At the PBEsol level, AgCl4Cu3 in P-43m shows an enthalpy of formation of -0.40 eV atom⁻¹.